Computed values

compound & symmetry & system & method & density of states N(E) averaged over approximately EF ± 0.4 eV [states/eV per atom] \\
\hline
LuPtAs & P63/mmc & - & DFT-HSE06 & 0.176 \\
Ca3Cu4Ga4 & I-42m, No. 121 & Al_Ga defect, on 1 of 12 sublattice sites & DFT-r2SCAN & 0.438 \\